DFT results

Q: What does r2SCAN meta-GGA give for Sc2S (scandium sulfide) [P-3m1, #164] (cell parameters taken from Sc2Se)?
A: The mean distance to the closest neighbouring atom is 2.624 angstrom and the average nearest-neighbor distance at the 6-coordinate S site is 2.624 angstrom.

Task: estimate the DFT (PBEsol) result for the Co-In-Sn compound CoInSn4 [P4/mmm, #123].
Answer: mean density of states in a window of roughly ±0.2 eV centred on EF 0.638 states/eV per atom, single-crystal elastic constant C11 72.26 GPa, single-crystal elastic constant C12 71.61 GPa, single-crystal elastic constant C13 50.76 GPa, single-crystal elastic constant C33 67.02 GPa and single-crystal elastic constant C44 -14.68 GPa

Q: What does PBEsol+DMFT give for ZrRu2Si (zirconium ruthenium silicide) [Fm-3m, #225]?
A: The long-time d-shell moment in the paramagnet (maximum over sites) is 0.000 μB and the maximum instantaneous local moment of a d shell is 1.436 μB.

Task: estimate the PET-MAD-S 1.6 (machine-learned potential) result for YScZn2 [P4/mmm] (remark: without LO-TO splitting).
Answer: highest Γ-point phonon frequency 199 cm^-1